## aqueous cleavage of the Si-As bond of SiH2(OH)-AsH2 (a cluster model of arsenic-doped silicon) by acid hydrolysis with H3O⁺, 3 additional explicit water molecules, 1 M etchant, associative mechanism
LC-ωPBE-D3(BJ)/SMD//B3LYP-D4 results
remark: this method missed its lab check; probably too high, as the hydronium must stay beside the bond
ΔG of the reactant complex vs. separated reactants (25 °C): 32.0 kJ/mol
free energy of transition state TS1 above the separated reactants, transfer of 2 H, 25 °C: 76.9 kJ/mol
Gibbs free energy change from the isolated reactants to the first intermediate, in which the bond remains intact, at 25 °C: 52.8 kJ/mol
ΔG(IM2) relative to isolated reactants (adduct, T = 25 °C): 33.0 kJ/mol
Gibbs free energy change from the separated reactants to the product complex at 25 °C: -24.5 kJ/mol

## Si-N cleavage reaction in the SiN_x wet etch by aqueous H3PO4 (model cluster Si(OH)3-NH2), 6 additional explicit water molecules, 1 M etchant, associative mechanism
PBE0-D3(BJ)/SMD//B3LYP-D4 results
remark: this method missed its lab check
ΔG of the reactant complex vs. separated reactants (25 °C): -13.0 kJ/mol
ΔG of the adduct intermediate with respect to the separate reactants at 25 °C: -26.4 kJ/mol
ΔG‡(TS2) with respect to the separated reactants for Si–N bond scission at 25 °C: 2.2 kJ/mol
Gibbs free energy change from the separated reactants to the product complex at 25 °C: -67.3 kJ/mol